First-principles data

Crystal & Symmetry & System & Method & Result \\
\hline
Ce$_{3}$CaS$_{4}$ & Cmmm, No. 65 & - & PBEsol & density 5.513 g/cm³; mean distance to the nearest neighbour 2.796 Å; lattice constant a 7.970 Å; lattice constant b 11.24 Å; lattice constant c 3.958 Å; mean distance from S to its 6 nearest neighbours 2.809 Å \\
CuCaBaLiO$_{4}$ & Pmmm, No. 47 & (1,1) superlattice & HSE06 & density 4.868 g/cm³; mean distance to the nearest neighbour 2.076 Å; lattice constant a 3.430 Å; lattice constant b 5.478 Å; lattice constant c 5.661 Å; mean distance from Ca to its 8 nearest neighbours 2.541 Å \\